We ran DFT (PBEsol) on a neutral Ti vacancy in BaTiO3 (space group Amm2) (under -1.6% of biaxial strain in the (001) plane, 30-atom cell, from the pure elements) and found that its ΔEf is 14.73 eV. When a neutral antimony-on-tellurium antisite in rhombohedral BiSbSe2Te (space group R3m) (pure-element reservoirs, 35-atom supercell) is calculated with SevenNet-l3i5+D3(BJ) (machine-learned potential), the ΔEf is 0.73 eV. We ran r2SCAN meta-GGA on the neutral zirconium vacancy (4-fold site) in tetragonal Zr3GeO8 (space group I-42m) (pure-element reservoirs, 24-atom supercell) and found that its ΔEf is 17.11 eV. We ran PBE+D3(BJ) on neutral interstitial copper in orthorhombic silicon carbide (space group Imm2) (silicon-rich, 30 atoms/cell) (remark: doubtful: it includes the strain energy of another functional's geometry) and found that its ΔEf is 2.23 eV. We ran vdW-DF-C09 on the neutral sodium vacancy (site 2 of 3) in trigonal sodium selenite (space group P321) (pure-element reservoirs, 36-atom supercell) (remark: doubtful: it includes the strain energy of another functional's geometry) and found that its ΔEf is 4.58 eV. When a neutral indium-on-scandium antisite (site 1 of 2) in rhombohedral ordered ScIn0.5Ga0.5O3 (space group R3) (pure-element reservoirs, 40-atom supercell) is calculated with DFT (PBEsol), the ΔEf is 4.93 eV. When a neutral Si-on-Ge antisite (next to 4 Ge) in Ge2Si3 (space group Cm) (30-atom cell, Si-rich) is calculated with r²SCAN+rVV10 (remark: doubtful: it includes the strain energy of another functional's geometry), the ΔEf is 0.05 eV. We ran WC on a neutral Si-on-C antisite (site 2 of 2) in Si6GeC5 (space group P31m) (36-atom cell, from the pure elements) (remark: doubtful: it includes the strain energy of another functional's geometry) and found that its ΔEf is 2.11 eV. We ran PET-OMat-S (machine-learned potential) on the neutral arsenic vacancy (next to 1 Al and 3 Ga) in trigonal ordered Ga0.5Al0.5As (space group P3m1) (+2.4% biaxial (0001) strain, 32-atom supercell, elemental reference states) and found that its ΔEf is 3.09 eV. When neutral interstitial hydrogen in cubic Sr3AsCl3 (space group Pm-3m) (pure-element reservoirs, 28-atom supercell) is calculated with PET-OMat-S (machine-learned potential), the ΔEf is 1.11 eV. We ran DFT-LDA on the neutral nitrogen vacancy (site 1 of 4) in alpha-germanium nitride (nitrogen-rich, 28 atoms/cell) and found that its ΔEf is 3.13 eV. When the neutral indium vacancy (site 3 of 3) in rhombohedral ordered In1.5Al0.5O3 (space group R3) (pure-element reservoirs, 40-atom supercell) is calculated with MACE-MPA-0 (machine-learned potential), the ΔEf is 6.40 eV. When a neutral ruthenium-on-nickel antisite in tetragonal RuNiAl3 (space group I4mm) (pure-element reservoirs, 25-atom supercell) is calculated with DFT (PBE), the ΔEf is -0.24 eV. We ran DFT (PBEsol) on the neutral bismuth vacancy in rhombohedral ScBiAl2O6 (space group R3) (pure-element reservoirs, 40-atom supercell) and found that its ΔEf is 5.22 eV. When the neutral lithium vacancy in cubic LiPd7 (space group Fm-3m) (palladium-rich, 32 atoms/cell) is calculated with DFT (PBEsol), the ΔEf is 1.17 eV. When the neutral oxygen vacancy (next to 2 Ru) in tetragonal Sr2TiRuO6 (space group P4/mmm) (pure-element reservoirs, 30-atom supercell) is calculated with MACE-MPA-0 (machine-learned potential), the ΔEf is 3.38 eV.